Simulation summary

## LaNiGa5 in P4/mmm
SevenNet-0 (machine-learned potential) results
remark: without LO-TO splitting
highest zone-center phonon: 206 cm-1

## Sc4AgNi2Cd in R-3m
r2SCAN results
formation energy: -0.32 eV/atom

## Pb3CdSe4 in P4/mmm, chemically ordered, P4mm
PBEsol results
density of states within about 0.4 eV of the Fermi level: 0.062 states/eV per atom
energy relative to the P4/mmm order: -0.001 meV/atom

## Rh3IrAl4 in P4/mmm
MS1 results
density of states within about 0.2 eV of the Fermi level: 0.253 states/eV per atom

## ScFeBC in P4/nmm
PBEsol results
density of states within about 0.2 eV of the Fermi level: 0.400 states/eV per atom
spin polarisation near the Fermi level: -22.88 %
largest spin moment on one atom: 1.714 μB
magnetocrystalline anisotropy (positive for an easy axis): 0.032 meV/atom
magnetocrystalline anisotropy per volume (positive for an easy axis): 0.487 MJ/m³
orbital moment of the most magnetic element: 0.045 μB

## Ca2PdIrIn in Pmmm
PBEsol results
calculated band gap: 0.00 eV

## InB3AsSb3 in Amm2
Hartree-Fock results
remark: doubtful
median energy of the optical transitions: 10.46 eV

## Pd2CuPb in Pmmn
PET-OMat-S (machine-learned potential) results
volume: 16.8 Å³/atom

## In3B2As2Sb3 in Cm
PBEsol results
volume: 24.6 Å³/atom

## TiCoPtAl in F-43m
r²SCAN+rVV10 results
bulk modulus: 194 GPa

## MAX-phase Ti2AlN, -0.8% strain applied along the [0001] axis
PBEsol results
density of states within about 0.2 eV of the Fermi level: 0.459 states/eV per atom
energy relative to the unstrained cell: 0.625 meV/atom
uniaxial stress, positive in tension: -2.055 GPa

## In2Ga2SbTe3 in Imm2, cell parameters taken from Al2In2SbTe3
HSE06 results
density of states within about 0.2 eV of the Fermi level: 0.276 states/eV per atom

## GaAlN2 in Cm, -2.4% isotropic strain within the (001) plane
r2SCAN results
electron effective mass: 0.27 m_e

## W2CrSe4Te2 in P3m1, -0.75% biaxial strain in the (0001) plane
rev-vdW-DF2 results
energy relative to the unstrained cell: 1.592 meV/atom
mean in-plane stress, positive in tension: -1.491 GPa

## SiP2O6F2 in P-3, -0.75% biaxial strain in the (0001) plane
HSE06+D3 results
volume: 11.6 Å³/atom

## Co3As in Pm-3n
PBEsol results
density: 9.281 g/cm³
mean distance to the nearest neighbour: 2.307 Å
lattice constant a: 4.483 Å
mean distance from the Co site to its 14 nearest neighbours: 2.605 Å

## Mn4SnSb3 in P-6m2, up-up-down magnetic order
PBEsol results
remark: doubtful
energy relative to the parallel start: 54.78 meV per Mn atom

## CH6BF4N3 in R3m
HSE06+D3 results
remark: doubtful
hole mass (harmonic mean over directions): 3.891 m_e

## Lu2IrCo in P4/mmm, at 10 GPa
r²SCAN+SOC results
calculated band gap: 0.00 eV

## CuAsTe3 in Cmc21
MACE-MPA-0 (machine-learned potential) results
volume: 28.9 Å³/atom

## Nb7Sn in I4/mmm, +1.2% isotropic strain within the (110) plane
LDA results
density of states within about 0.2 eV of the Fermi level: 1.227 states/eV per atom

## C10H10CuN2S8 in P-1
rVV10 results
density of states within about 0.4 eV of the Fermi level: 0.166 states/eV per atom

## MnNi7 in Fm-3m, at p = 16 GPa
HSEsol results
magnetic moment: 1.14 μB/atom

## In3AlAs4 in Cmmm
HSE06 results
density of states within about 0.2 eV of the Fermi level: 0.404 states/eV per atom

## Ti6MoFe in I4/mmm, +2.25% strain applied along the [001] axis
rMS-RPBEl results
density of states within about 0.2 eV of the Fermi level: 1.268 states/eV per atom

## Rb2KAs in P63/mmc
HSE06 results
volume: 41.1 Å³/atom

## Li4Sr4Bi3Sb in I4mm, +0.75% strain applied along the [100] axis
PET-OMAD-S (machine-learned potential) results
volume: 28.2 Å³/atom

## RuAgCo2Al4 in I4/mmm
r2SCAN results
volume: 12.8 Å³/atom

## La2Au2CuPt3 in Cm, +2.4% isotropic strain within the (001) plane
PET-OMat-S (machine-learned potential) results
volume: 21.2 Å³/atom

## Co4SiGe in Pmc21
PBEsol results
formation energy: -0.38 eV/atom

## C16H22Br6F2As2Sn in P-1
HSE06+D3(BJ) results
formation energy: -0.28 eV/atom

## Zr2TiCo3Cu6 in Fmmm, +0.8% isotropic strain within the (001) plane
EAM (force field) results
remark: doubtful: it relaxed to a cell whose proportions differ from the given one's by over 8%
energy relative to the unstrained cell: 1.162 meV/atom
mean in-plane stress, positive in tension: 1.751 GPa